Simulation summary

SrScAs in #129 was studied in GGA-PBEsol, where its volume equals 28 A^3/atom.
Within optB86b-vdW, ordered Sn₀.₃₇₅Si₀.₁₂₅Ge₀.₅ in #8 (at p = 2 GPa) is found to have an electronic DOS in a window of about ±0.2 eV centered on the Fermi energy of 0.104 states/eV per atom.
Within r²SCAN, ordered Mg₀.₂₅Zn₀.₇₅Se₀.₅Te₀.₅ in #156 (at p = 6 GPa) is found to have a theoretical bandgap energy of 1.5 eV.
Mg2ScPd3 in P4/mmm (+3% uniaxial strain along [110]) was studied in LDA, where its electronic DOS in a window of about ±0.2 eV centered on the Fermi energy equals 0.432 states/eV per atom.